Computed values

r2SCAN-D4/SMD//B3LYP-D4 run on Sn–N hydrolysis step in wet etching of surface-oxidized tin nitride by aqueous acid (H3O⁺ on the Sn(OH)3-NHSn(OH)3 cluster), hydrolytic pathway, 1 M etchant, 3 added explicit waters (remark: this method missed its lab check; the change with temperature is unreliable; rough, as its top isn't a saddle; the metal has fewer neighbors than in many solids, so may react far more easily than its film; the metal may hold too few waters; ωB97M-V's barriers on metals are below measured ones; forms with a further bridge, which can be much lower, were left out) finished: log10 k (Eyring, per bond, k in s⁻¹, 80 °C, 1 M etchant) = 2.8, log10 k (Eyring, per bond, k in s⁻¹, 160 °C, 1 M etchant) = 4.5
LC-ωPBE-D3(BJ)/SMD//B3LYP-D4 run on aq. H2O2 oxidation of In(OH)2(H2O)-AsH2 (In-As bond, InAs cluster model), extra explicit H2O: 4, etchant: 1 mol/L, reaction type: multistep oxidation (remark: this method missed its lab check; the change with temperature is unreliable; B3LYP-D4 and ωB97M-V disagree, so the saddle may be misplaced; the metal has fewer neighbors than in many solids, so may react far more easily than its film; the metal may hold too few waters; ωB97M-V's barriers on metals are below measured ones) finished: log10 k (Eyring, per bond, k in s⁻¹, 80 °C, 1 M etchant) = -7.7
PBE0-D3(BJ)/SMD//B3LYP-D4 run on H3O⁺-mediated hydrolytic cleavage of the Si-O linkage in Si(CH2CH2CF3)(CH3)2-OSiH3, a cluster model for a silylated oxide or low-k dielectric film, in water, 3 additional explicit water molecules, 1 M etchant, associative mechanism (remark: this method missed its lab check; the change with temperature is unreliable; probably too high, as the hydronium must stay beside the bond) finished: log10 k (Eyring, per bond, k in s⁻¹, 80 °C, 1 M etchant) = -3.8, log10 k (Eyring, per bond, k in s⁻¹, 160 °C, 1 M etchant) = -2.5
ωB97M-V/C-PCM//B3LYP-D4 run on splitting of the B–O bond of BF2-OSi(OH)3 (a molecular model of borosilicate glass) on reaction with H3PO4 in water, 3 additional explicit water molecules, 1 M etchant, associative mechanism (remark: this method missed its lab check; rough, as its top isn't a saddle) finished: log10 k (Eyring, per bond, k in s⁻¹, 25 °C, 1 M etchant) = -0.9